DFT results

Task: estimate the WC result for Cd₆S₅Se in P3m1, No. 156 (remark: doubtful: it includes the strain energy of another functional's geometry).
Answer: E_f -0.6 eV per atom

Task: estimate the SevenNet-l3i5 (machine-learned potential) result for yttrium scandium indium nitride (YSc₂In₂N₅) in P1̄, No. 2.
Answer: E_f -1.0 eV per atom